compound & space group & functional & remark & result & measured \\
\hline
O1 Zn1 Zr3 & No. 221 & r2SCAN & - & density 6.85 g/cm³; cohesive energy 5.45 eV/atom; states at Fermi level 0.881 per eV per atom & - \\
C1 Dy1 Fe1 Ru1 Si1 & No. 38 & r2SCAN & 4f moments left out & largest atomic moment 1.97 μB; magnetisation 0.00 T; size of the spin polarisation at Fermi level 0.00 %; lead of parallel spins over the best other order -27 meV per magnetic atom & - \\
ZnO(0001)B [P63mc]/GaN(111)A [F-43m] interface & - & r²SCAN+rVV10 with HSE06 band edges & - & valence offset (film less substrate) -0.287 eV; conduction offset (film less substrate) -0.769 eV & the interface of GaN with ZnO: valence band offset = 0.8 eV (GaN's edge is the higher, film, ZnO grown by plasma-enhanced MBE, XPS/UPS), conduction band offset = 0.6 eV (GaN's edge is the higher, film, sputtered ZnO, XPS/PL/UV-Vis) \\
RbI(100) [Fm-3m]/SrO(100) [Fm-3m] interface & - & r²SCAN+rVV10 with HSE06 band edges & - & valence offset (film less substrate) -0.909 eV; conduction offset (film less substrate) -1.08 eV & - \\
LaOBr(001) [P4/nmm]/SnSe(010) [Cmcm] interface & - & r²SCAN+rVV10 with HSE06 band edges & - & valence offset (film less substrate) -3.48 eV; conduction offset (film less substrate) 1.05 eV & - \\
Co1 Fe1 Sb2 Ta2 & No. 115 & r2SCAN & - & density 11.51 g/cm³; energy above competing phases 112 meV/atom; cohesive energy 5.20 eV/atom; states at Fermi level 0.61 per eV per atom & - \\
C3 Hf4 N1 & No. 166 & r2SCAN & - & work of adhesion to MgO(001) by r2SCAN 0.31 J/m²; energy of the interface with MgO(001) by r2SCAN 2.60 J/m²; wetting ratio with MgO(001) by r2SCAN 0.09 & - \\
film of Ni2Si(001) [Pnma] on Na2Te(110) [Fm-3m] & - & r²SCAN+rVV10 with HSE06 band edges & this method failed a lab check: a barrier's change between two metals on one substrate & electron barrier 0.869 eV; hole barrier 1.85 eV & - \\